DFT results

Calculations on monoclinic Ge1 Mg1 O3 (C2/m) (+1% (001) biaxial strain) with revPBE+D3(BJ) yield a hole eff. mass (directional harmonic avg.) of 3.056 m_e.

With PBEsol, we obtain for tetragonal C1 Hf2 N2 Zr1 (I4mm) a lattice parameter along the a axis of 3.212 Å, a unit cell dimension c of 13.71 Å, a volumetric mass density of 11.46 g/cm3 and a mean nearest-neighbour distance of 2.258 Å.

Calculations on SnMgO2 (P4mm) with PBE+D3(BJ) yield a calculated electronic band gap of 1.50 eV.

With PBEsol, we obtain for tetragonal As2 Co2 La1 (I4/mmm) (+3% (001) biaxial strain, out-of-plane dimension fixed) (remark: doubtful) an E<sub>strained</sub> − E<sub>unstrained</sub> of 25.93 meV atom⁻¹.

With PBE+D3(BJ), we obtain for orthorhombic B5 Ga1 N3 P3 (Amm2) (at 0.5 GPa) a maximum distance from P to its first-shell neighbors of 1.986 Å and a volume change of -1.758 %.

With MACE-MPA-0 (machine-learned potential), we obtain for tetragonal Nb1 O6 Sr2 Zr1 (P4/mmm) (initial space group P4mm) an E − E(P4/mmm) of -1.21 meV atom⁻¹.

Calculations on LaPt3B (P6/mmm) (-0.8% biaxial strain in the (0001) plane) with MACE-MPA-0 (machine-learned potential) yield an average volume per atom of 17.1 Å³ per atom.

Calculations on trigonal Co1 Fe3 Ni1 Pt1 (P3m1) with LDA yield a calculated electronic band gap of 0.00 eV.